Calculated properties

orthorhombic SnO (Pmn21, #31), ε = +1% along [001], all other strain components zero by PBE0@PBE -> calculated Eg 2.67 eV [observed: unstrained SnO (P4/nmm): band gap 0.7 eV (indirect, optical absorption)]
orthorhombic EuNi3C (Imma, #74) by PBE+U -> highest spin magnetic moment among all atomic sites 6.710 Bohr magnetons
tetragonal PrBi2O4I (P4/mmm, #123), P = 16 GPa by HSE06 -> magnetic moment per atom 0.25 μB per atom
SnGeSe2, ultrathin sheet, uniaxial Δa/a0 = +2%, with a the shortest lattice vector by MACE-MPA-0 (machine-learned potential) -> lowest zone-centre optic mode frequency (negative when imaginary) 54.15 cm-1
rhombohedral Pd3Cu3Sn2 (R-3m, #166), P = 8 GPa by r2SCAN -> volume per atom 14.4 A^3/atom
Ti6GaAs (P-6m2), +1% biaxial strain in the (0001) plane by RPBE -> electronic DOS in a window of about ±0.2 eV centered on the Fermi energy 0.893 states/eV per atom
Sn4S2SeTe (Pm) by optB88-vdW -> hole effective mass (harmonic mean over directions) 0.855 m0, GH 13.37 GPa, E_VRH 33.80 GPa, Poisson's ratio from the Hill-averaged bulk and shear moduli 0.264
trigonal Sr3Nb2VO9 (P-3m1, #164) by r2SCAN -> magnetic moment per atom 0.20 μB per atom
cubic BaFCl (F-43m, #216) by GW (G0W0 from PBEsol) -> calculated Eg^dir 8.594 eV
monoclinic ScGa3O6 (Cm, #8), +3% biaxial (001) strain at constant perpendicular cell length by PBEsol -> E(ε) − E(0) 21.40 meV/atom, average in-plane stress (tensile positive) 10.07 GPa
tetragonal Zn2SeS (P-4m2, #115), under biaxial strain of +2% in the (001) plane by Stillinger-Weber (force field) -> volume per atom 21.9 A^3/atom
orthorhombic Fe3Co (Cmmm, #65), +1.5% uniaxial strain parallel to [001] by MEAM (force field) -> volume per atom 11.6 A^3/atom
monoclinic MnFe4Co3 (Pm, #6) by LDA (remark: doubtful: it includes the strain energy of another functional's geometry) -> enthalpy of formation 0.11 eV per atom
rhombohedral Hf2CSi (R-3m, #166), +2% biaxial (0001) strain at constant perpendicular cell length by PBE (remark: doubtful: the k-mesh, or the interpolation on it, may be too coarse) -> electronic DOS in a window of about ±0.2 eV centered on the Fermi energy 0.408 states/eV per atom, average electron speed at the Fermi level 5.422 10⁵ m/s
trigonal SnSi3C2Ge2 (P3m1, #156) by r2SCAN -> calculated Eg 0.00 eV
monoclinic FeNiB2 (P2/c, #13) by PBEsol -> magnetic moment per atom 0.08 μB per atom